We ran r²SCAN on a Zn atom (bonded to 3 O; 2.56 Å from the defect) at an O vacancy holding two H (charge +2; as one H on metal and a hydroxyl; the missing O was bonded to 1 Ga and 2 Zn; nearest metals Ga at 1.8 Å, Zn at 2.5 Å, Zn at 2.8 Å, In at 3.1 Å and Ga at 3.7 Å) in amorphous InGaZnO4 of low density (4.75 g/cm³) (remark: not checked against measurements; a learned potential made the glass; without the cell's charged background, about 0.2 eV higher per unit of positive charge; with the core hole its sign may differ) and found that its initial-state Zn 1s core-level binding energy shift relative to the Zn average in the defect-free film is 1.17 eV and its initial-state ΔBE(Zn 1s) vs. the same atom without the defect is 0.26 eV.